Simulation summary

formula, symmetry, case, theory, result, lab value
Li3As, P6/mmm, "(11-20) surface, 4.5 Å film", PBEsol, E_vac − E_VBM 3.43 eV, -
orthorhombic ordered ZnSe₀.₂₅S₀.₅Te₀.₂₅, "Amm2, #38", -, PBEsol, average distance from S to its 4 nearest neighbors 2.360 Å, -
monoclinic tantalum tin selenide TaSnSe₄, "P2/m, #10", "nanosheet, 2 monolayers", LDA, work function φ 5.59 eV, -
monoclinic Sb₂S₃ (antimony(III) sulfide), "C2/m, #12", -, HSE06@PBE, calculated band gap 1.38 eV, Sb2S3 (Pnma): band gap = 1.62 eV
orthorhombic ordered Ga₀.₅Al₀.₅As, "Pmn2₁, #31", "(100) facet, 6.1 Å thin film", HSE06@PBE, calculated lowest direct bandgap 0.949 eV, -
wurtzite AlN, P63mc, "(10-10) surface, 16.2 Å film", r2SCAN, mean nearest-neighbour distance 1.852 Å; film thickness (nucleus to nucleus) 14.24 Å; shortest interatomic contact 1.761 Å, -
monoclinic ordered In₀.₈Ga₀.₂P₀.₆As₀.₄, "Cm, #8", "neutral In monovacancy (VIn) (next to 3 As and 1 P), calculated in a cell of 30 atoms", PBE, calculated energy gap between occupied and unoccupied states 0.000 eV, -
Ga2NAs, -, "(11-20) film, about 7 Å thick (on the ordered crystal's own axes), with Sb for the outermost As", r2SCAN+rVV10, E_vac − E_VBM 4.90 eV, -
Al7PAs6, R3m, "neutral P-on-As antisite (site 3 of 6), 56-atom cell", PBE, average outward breathing displacement of the defect's nearest neighbours -0.059 Å; maximum host-atom displacement 0.073 Å, -
Nb2AsP, Imm2, "(010) surface, 15.3 Å film", r2SCAN+D3(BJ)-ATM, γ_surf 2.90 J/m2, -
thortveitite-type magnesium diarsenate, "C2/m, #12", "neutral native O interstitial (Oᵢ), calculated in a cell of 33 atoms", PBE, total spin moment m_s of the cell 2 Bohr magnetons; maximum atom-resolved spin moment 1.019 Bohr magnetons, -
tetragonal AIS, -, "(110) facet, 8.2 Å thin film", PBEsol, mean nearest-neighbour distance 2.431 Å; film thickness (nucleus to nucleus) 7.025 Å; shortest interatomic contact 2.368 Å, -